Computed values

Within r2SCAN meta-GGA, TlSc(SO4)2 (space group P-3m1) is found to have a calculated direct band gap of 4.78 eV and a calculated band gap in the presence of spin-orbit coupling of 4.73 eV. Within r2SCAN+rVV10, InOBr (space group #59) is found to have a calculated direct band gap of 2.85 eV.